Q: What does rev-vdW-DF2 give for HoSCl in Pmmn (+1.5% strain along [001], no Poisson relaxation)?
A: The mean nearest-neighbor separation is 2.672 Å, the minimum first-shell coordination distance d_min of Ho is 2.656 Å and the distance from holmium to the furthest atom in its first coordination sphere is 2.741 Å.

Task: estimate the DFT (LDA) result for Pb5AuSc in P4/mmm.
Answer: average DOS within approximately ±0.2 eV of the Fermi level 0.667 states/eV per atom